DFT results

| crystal | symmetry | system | theory | remark | result | experiment |
|---|---|---|---|---|---|---|
| TiAlH6 | R-3 | - | GGA-PBEsol | - | volumetric mass density 2.282 g/cm³; average nearest-neighbor distance 1.736 angstrom; unit-cell parameter a 3.923 angstrom; unit cell dimension c 13.25 angstrom; ⟨d⟩ from the Ti site to its 6 NNs 1.833 angstrom | - |
| Ta₂GeSi₃ | P4/nmm | - | r²SCAN | - | volumetric mass density 9.643 g/cm³; average nearest-neighbor distance 2.695 angstrom; unit-cell parameter a 4.659 angstrom; unit cell dimension c 8.233 angstrom; ⟨d⟩ from the Ta site to its 10 NNs 2.712 angstrom | - |
| Ag4Sn2S2Te3Se | P1 | - | r²SCAN | - | volumetric mass density 5.651 g/cm³; average nearest-neighbor distance 2.582 angstrom; unit-cell parameter a 7.050 angstrom; unit cell dimension b 7.509 angstrom; unit cell dimension c 7.591 angstrom; average distance d_avg from Se to the 4 nearest atoms 2.643 angstrom | - |
| Zn₂Hg₂STe₃ | R3m | - | GGA-PBEsol | - | volumetric mass density 6.818 g/cm³; average nearest-neighbor distance 2.566 angstrom; unit-cell parameter a 4.339 angstrom; unit cell dimension c 42.42 angstrom; ⟨d⟩ from the Zn site to its 4 NNs 2.599 angstrom | - |
| Mn2GeSiAs4 | I-4 | - | r²SCAN | not the ground state | volumetric mass density 4.544 g/cm³; average nearest-neighbor distance 2.421 angstrom; unit-cell parameter a 5.829 angstrom; unit cell dimension c 10.98 angstrom; average distance d_avg from Mn to the 4 nearest atoms 2.550 angstrom | - |
| full-Heusler NbFe₂Al | - | +1% equibiaxial strain in (110) | HSE | - | volumetric mass density 7.586 g/cm³; average nearest-neighbor distance 2.531 angstrom; shortest Nb–X distance (X in the first shell) 2.532 angstrom; first-shell Nb bond distance (max.) 2.556 angstrom; lattice strain perpendicular to the (110) planes -0.516 % | - |
| IrRhZnAl | F-43m | - | r²SCAN | - | volumetric mass density 12.07 g/cm³; average nearest-neighbor distance 2.587 angstrom; unit-cell parameter a 5.975 angstrom; ⟨d⟩ from the Al site to its 8 NNs 2.587 angstrom | - |
| KCO3 | R-3c | - | r²SCAN | - | volumetric mass density 1.882 g/cm³; average nearest-neighbor distance 1.563 angstrom; unit-cell parameter a 5.534 angstrom; unit cell dimension c 19.79 angstrom; ⟨d⟩ from the K site to its 6 NNs 2.742 angstrom | - |
| HfSn2SSe5 | P3m1 | - | r²SCAN+rVV10 | - | volumetric mass density 6.121 g/cm³; average nearest-neighbor distance 2.670 angstrom; unit-cell parameter a 3.773 angstrom; unit cell dimension c 18.54 angstrom; ⟨d⟩ from the Hf site to its 6 NNs 2.674 angstrom | - |
| Mg2AgSb | Fm-3m | - | r²SCAN | - | volumetric mass density 5.437 g/cm³; average nearest-neighbor distance 3.022 angstrom; unit-cell parameter a 6.979 angstrom; ⟨d⟩ from the Mg site to its 8 NNs 3.022 angstrom | - |
| In2Ga3As4Sb | R3m | - | r²SCAN | - | volumetric mass density 5.434 g/cm³; average nearest-neighbor distance 2.522 angstrom; unit-cell parameter a 4.203 angstrom; unit cell dimension c 51.56 angstrom; ⟨d⟩ from the As site to its 4 NNs 2.566 angstrom | - |
| CdZnHg₂STe₃ | Amm2 | - | r²SCAN | - | volumetric mass density 6.639 g/cm³; average nearest-neighbor distance 2.614 angstrom; unit-cell parameter a 4.442 angstrom; unit cell dimension b 8.896 angstrom; unit cell dimension c 12.58 angstrom; average distance d_avg from Hg to the 4 nearest atoms 2.770 angstrom | - |
| TiW₂N₃ | P6₃mc | - | r²SCAN | - | volumetric mass density 10.71 g/cm³; average nearest-neighbor distance 1.940 angstrom; unit-cell parameter a 3.031 angstrom; unit cell dimension c 17.84 angstrom; ⟨d⟩ from the W site to its 4 NNs 2.058 angstrom | - |
| Sc2TiTe4 | Cmmm | - | r²SCAN | - | volumetric mass density 5.492 g/cm³; average nearest-neighbor distance 2.885 angstrom; unit-cell parameter a 8.347 angstrom; unit cell dimension b 11.51 angstrom; unit cell dimension c 4.080 angstrom; ⟨d⟩ from the Ti site to its 6 NNs 2.885 angstrom | - |
| Ag₂ScBSe₄ | I-4 | - | r²SCAN | - | volumetric mass density 5.238 g/cm³; average nearest-neighbor distance 2.285 angstrom; unit-cell parameter a 5.795 angstrom; unit cell dimension c 11.09 angstrom; ⟨d⟩ from the Sc site to its 4 NNs 2.573 angstrom | - |
| NbWMo₃ | Cmcm | - | r²SCAN | - | volumetric mass density 11.65 g/cm³; average nearest-neighbor distance 2.739 angstrom; unit-cell parameter a 4.500 angstrom; unit cell dimension b 15.91 angstrom; unit cell dimension c 4.497 angstrom; average distance d_avg from W to the 8 nearest atoms 2.763 angstrom | - |
| SnS₂ | P2₁/c | - | r²SCAN+D3(BJ) | - | volumetric mass density 3.674 g/cm³; average nearest-neighbor distance 2.407 angstrom; unit-cell parameter a 6.040 angstrom; unit cell dimension b 8.828 angstrom; unit cell dimension c 6.255 angstrom; interaxial angle β in the conventional cell 97.75 degrees | SnS2 (P-3m1): density 4.49 g/cm³ |
| NaPd₂ | Fd-3m | - | r²SCAN | - | volumetric mass density 7.372 g/cm³; average nearest-neighbor distance 2.811 angstrom; unit-cell parameter a 7.518 angstrom; ⟨d⟩ from the Pd site to its 6 NNs 2.658 angstrom | - |
| Sc2AgGa3 | P3m1 | - | r²SCAN | - | volumetric mass density 6.131 g/cm³; average nearest-neighbor distance 2.669 angstrom; unit-cell parameter a 4.337 angstrom; unit cell dimension c 6.767 angstrom; ⟨d⟩ from the Ag site to its 10 NNs 2.845 angstrom | - |
| Zr₄TiMoN₆ | P3m1 | - | r²SCAN | - | volumetric mass density 7.266 g/cm³; average nearest-neighbor distance 2.227 angstrom; unit-cell parameter a 3.188 angstrom; unit cell dimension c 15.39 angstrom; ⟨d⟩ from the Mo site to its 6 NNs 2.209 angstrom | - |
| CsPbO₆I | P312 | - | HSE | - | volumetric mass density 5.362 g/cm³; average nearest-neighbor distance 2.053 angstrom; unit-cell parameter a 5.454 angstrom; unit cell dimension c 6.767 angstrom; ⟨d⟩ from the Pb site to its 6 NNs 2.168 angstrom | - |
| BaPtCd3 | I4mm | - | r²SCAN | - | volumetric mass density 8.551 g/cm³; average nearest-neighbor distance 2.908 angstrom; unit-cell parameter a 4.547 angstrom; average first-shell bond length around the Cd site 2.871 angstrom | - |
| ZrVSn | I4/mmm | - | r²SCAN | - | volumetric mass density 7.373 g/cm³; average nearest-neighbor distance 2.802 angstrom; unit-cell parameter a 3.937 angstrom; unit cell dimension c 15.16 angstrom; ⟨d⟩ from the Sn site to its 9 NNs 2.838 angstrom | - |
| LaIr₂Al₂ | I4/mmm | - | r²SCAN | - | volumetric mass density 10.04 g/cm³; average nearest-neighbor distance 2.630 angstrom; unit-cell parameter a 4.332 angstrom; unit cell dimension c 10.17 angstrom; ⟨d⟩ from the Al site to its 5 NNs 2.519 angstrom | - |